First-principles data

hexagonal GaTe (P6_3/mmc), +1.2% axial strain in the [1-100] direction by r2SCAN+D3(BJ) -> average Poisson strain -0.263 %
trigonal Hg2SeTe (P3m1), +1.5% axial strain in the [1-100] direction by r2SCAN -> average Poisson strain -0.551 %
monoclinic Sn2TaNbO7 (Cm), +1% axial strain in the [001] direction by r2SCAN -> average Poisson strain -0.299 %
delafossite CuInO2, +0.5% axial strain in the [0001] direction by r2SCAN -> average Poisson strain -0.202 %
tetragonal Sc2HfInC (P4/mmm), +0.5% axial strain in the [110] direction by r2SCAN -> average Poisson strain -0.088 %
trigonal LiI (P-3m1), +0.5% axial strain in the [1-100] direction by HSE06+D3 -> average Poisson strain -0.240 %
ScAl2N3 (P-6m2), -0.75% uniaxial strain along [1-100] by HSE06 -> average Poisson strain 0.268 %
AlN, +0.5% axial strain in the [0001] direction by r2SCAN -> average Poisson strain -0.094 %
rhombohedral Al5N2P2As (R3m), -3% axial strain in the [1-100] direction by r2SCAN -> average Poisson strain 0.804 %
calcite-type GaBO3, +0.8% axial strain in the [0001] direction by PBEsol -> average Poisson strain -0.146 %
tetragonal Mg4SSe2Te (P-4m2), -1.6% axial strain in the [110] direction by r2SCAN -> average Poisson strain 0.673 %
rhombohedral CdCN2 (R-3m), -0.75% axial strain in the [1-100] direction by PBEsol -> average Poisson strain 0.216 %
rhombohedral InGaZnO4 (R3m), -3% axial strain in the [11-20] direction by r2SCAN -> average Poisson strain 1.032 %
omega-phase Ti, +2.4% axial strain in the [1-100] direction by r2SCAN -> average Poisson strain -0.557 %
trigonal Li2Ta2SeS3 (P3m1), -1.5% axial strain in the [1-100] direction by r2SCAN -> average Poisson strain 0.324 %
RbLiCl2 (P4/nmm), +0.8% uniaxial strain along [001] by r2SCAN -> average Poisson strain -0.073 %
tetragonal Fr4Na4Te3Se (I4mm), +2% axial strain in the [110] direction by HSE06 -> average Poisson strain -0.577 %
CdI2-type HfS2, +1.2% axial strain in the [1-100] direction by r2SCAN+D3(BJ) -> average Poisson strain -0.212 %
rhombohedral B2PSb (R3m), +1% axial strain in the [11-20] direction by r2SCAN -> average Poisson strain -0.136 %
rhombohedral In2Al5As4Bi3 (R3m), +0.8% axial strain in the [1-100] direction by r2SCAN -> average Poisson strain -0.200 %
SnGe (P-6m2), -1% uniaxial strain along [0001] by r2SCAN -> average Poisson strain 0.153 %
rhombohedral TiMoS4 (R3m), -1.6% axial strain in the [1-100] direction by r2SCAN+D3(BJ) -> average Poisson strain 0.378 %
tetragonal HfAlC2 (P4/mmm), +2.4% axial strain in the [001] direction by r2SCAN -> average Poisson strain -0.508 %
tetragonal Mg2CdZnO4 (P-4m2), +1% axial strain in the [001] direction by r2SCAN -> average Poisson strain -0.431 %
tetragonal K2HgSiSe4 (I-42m), -2.4% axial strain in the [001] direction by r2SCAN -> average Poisson strain 0.460 %
tetragonal Al3NAs2 (I-4m2), -1.5% axial strain in the [110] direction by r2SCAN -> average Poisson strain 0.517 %
tetragonal YScIn2N4 (P4mm), -1% axial strain in the [001] direction by r2SCAN -> average Poisson strain 0.326 %
tetragonal Fe2CrCSn (P4/mmm), -1.5% axial strain in the [001] direction by r2SCAN -> average Poisson strain 0.213 %
wurtzite CdS, -2% axial strain in the [0001] direction by r2SCAN -> average Poisson strain 0.661 %
MgGeO3 ilmenite, -0.5% axial strain in the [0001] direction by r2SCAN -> average Poisson strain 0.085 %
CaAg2Ge2 (I4/mmm), -1% uniaxial strain along [110] by r2SCAN -> average Poisson strain 0.323 %
L10 IrMn (P4/mmm), +2.25% uniaxial strain along [001] by r2SCAN -> average Poisson strain -0.717 %